DFT results

| Crystal | Space group | Method | Remark | Result | measured |
|---|---|---|---|---|---|
| t-ZrO2(001)/orthorhombic Si2N2O(110) heterojunction | - | r2SCAN+rVV10 with HSE06 band edges | - | barrier height for holes going from ZrO2 to Si2N2O -1.49 eV; barrier height for electrons going from Si2N2O to ZrO2 -2.45 eV | - |
| AlB2-type HfB2 | P6/mmm | r²SCAN | - | ΔE_f -1.07 eV/atom | formation enthalpy = -329 kJ/mol, or -1.14 eV/atom (298 K) |
| fcc Cu(111) on a monoclinic Sc2Si2O7(110) substrate | - | r2SCAN+rVV10 | - | closest atomic contact across the interface 2.11 Å; interface dipole barrier 0.853 eV | - |
| SiO2 | Pn-3m | r²SCAN | - | clamped-ion permittivity ε_∞ computed with the r2SCAN functional 3.12 | SiO2 (phase not stated): electronic permittivity = 2.3 (from n squared) |
| interface of In0.8125Al0.125Ga0.0625As with In0.125Al0.875As0.25Sb0.75 on In0.875Al0.125As(001) | - | HSE06+SOC | - | barrier height for electrons going from In0.8125Al0.125Ga0.0625As to In0.125Al0.875As0.25Sb0.75 1.13 eV; barrier height for holes going from In0.8125Al0.125Ga0.0625As to In0.125Al0.875As0.25Sb0.75 -0.265 eV; theoretical band gap E_g of In0.8125Al0.125Ga0.0625As 0.559 eV; theoretical band gap E_g of In0.125Al0.875As0.25Sb0.75 1.43 eV | - |
| hexagonal Ru(0001) on a rhombohedral Ba3As2O8(0001) substrate | - | r2SCAN+rVV10 | - | closest atomic contact across the interface 2.17 Å; interface dipole barrier 3.44 eV | - |
| orthorhombic RuB2(001) on a monoclinic AlNbO4(20-1) substrate | - | r2SCAN+rVV10 | this method failed a lab check: work of separation | work of interfacial separation 1.09 J m⁻² | - |
| LaYScAlO6 | Pc | r²SCAN | - | mass density 5.62 g/cm^3; E_compound − E_competing phases 40 meV per atom; cohesive energy per atom 6.97 eV/atom | - |
| Fm-3m Ac(100) on Fm-3m LiCl(100) | - | r2SCAN+rVV10 | this method failed a lab check: work of separation | work of interfacial separation 0.326 J m⁻² | - |
| interface of GaN with InxAl1−xN (x = 0.125) on ZnO(0001) | - | HSE06+SOC | - | barrier height for electrons going from GaN to In0.125Al0.875N 0.700 eV; theoretical band gap E_g of GaN 3.04 eV; theoretical band gap E_g of In0.125Al0.875N 4.15 eV | - |
| Fm-3m NaBr(110) on Pn-3m Cu2O(110) | - | r2SCAN+rVV10 | - | closest atomic contact across the interface 2.25 Å; interface dipole barrier -1.06 eV | - |
| tetragonal Ti5Te4(110) on an orthorhombic MoO3(100) substrate | - | r2SCAN+rVV10 | this method failed a lab check: work of separation | work of interfacial separation 1.00 J m⁻² | - |
| hexagonal MoTe2(0001) on a trigonal Pr2O3(0001) substrate | - | r2SCAN+rVV10 | - | work of interfacial separation 0.371 J m⁻²; closest atomic contact across the interface 3.28 Å; interface dipole barrier 0.00673 eV | - |
| P21/c HfO2(10-1) on Pmc21 AlInN2(110) [wurtzite (10-10)] | - | r2SCAN+rVV10 with HSE06 band edges | - | barrier height for holes going from HfO2 to AlInN2 -1.28 eV; barrier height for electrons going from AlInN2 to HfO2 1.87 eV | - |
| trigonal HfS2(0001) on a tetragonal AgGaS2(110) substrate | - | r2SCAN+rVV10 | - | work of interfacial separation 0.209 J m⁻²; closest atomic contact across the interface 3.27 Å; interface dipole barrier -0.0135 eV | - |
| full-Heusler Co2FeAl(110) on an orthorhombic CaSnO3(100) substrate, lattice match 3 | - | r2SCAN+rVV10 | - | closest atomic contact across the interface 1.85 Å; interface dipole barrier 0.630 eV | - |
| In0.9375Al0.0625As0.3125P0.6875/Hg0.25Zn0.75Se0.25Te0.75 on InAs0.5P0.5(110) | - | HSE06+SOC | - | barrier height for holes going from In0.9375Al0.0625As0.3125P0.6875 to Hg0.25Zn0.75Se0.25Te0.75 -0.294 eV; theoretical band gap E_g of In0.9375Al0.0625As0.3125P0.6875 0.995 eV; theoretical band gap E_g of Hg0.25Zn0.75Se0.25Te0.75 1.15 eV | - |
| NaCl-type LaBi(100) on a cubic CdF2(111) substrate | - | r2SCAN+rVV10 | this method failed a lab check: work of separation | work of interfacial separation 0.973 J m⁻² | - |
| hexagonal PbI2(0001)/rhombohedral InSe(0001) heterojunction | - | r2SCAN+rVV10 with HSE06 band edges | - | barrier height for holes going from PbI2 to InSe -0.868 eV; barrier height for electrons going from InSe to PbI2 0.206 eV | - |
| hexagonal BN(0001)/monoclinic In2Ge2O7(010) heterojunction | - | r2SCAN+rVV10 with HSE06 band edges | - | barrier height for holes going from BN to In2Ge2O7 0.890 eV; barrier height for electrons going from In2Ge2O7 to BN 2.53 eV | - |
| orthorhombic ScAlO3(100) on a cubic AlAs(110) substrate | - | r2SCAN+rVV10 | - | work of interfacial separation 0.761 J m⁻²; closest atomic contact across the interface 1.81 Å; interface dipole barrier -1.17 eV | - |
| W on SiGe(100) | - | r2SCAN with HSE06 band edges | this method failed a lab check: a barrier's change between two contacts on one III–V crystal; this method failed a lab check: a barrier's change between two nitrides or other such compounds on Si or Ge | n-type barrier height 0.692 eV; p-type barrier height 0.342 eV | - |
| cubic CaO(100)/NaCl-type HoN(100) heterojunction | - | r2SCAN+rVV10 with HSE06 band edges | 4f levels left out | barrier height for holes going from CaO to HoN -2.72 eV; barrier height for electrons going from HoN to CaO 1.76 eV | - |
| Li4TeO5 | I4/m | r²SCAN | - | theoretical band-gap energy 3.45 eV | - |